Q: What does r²SCAN+rVV10 give for Pca2₁ ZrO2 with 12.5% Ce on the cation sites ((111) film at 0% biaxial strain, one quasi-random Zr28Ce4O64 cell, single domain, axis 1 the long one and 3 along the polarization as counted from fluorite) (remark: not checked against measurements)?
A: The elastic constant C44 is 81 GPa, the elastic constant C55 is 78 GPa and the elastic constant C66 is 110 GPa.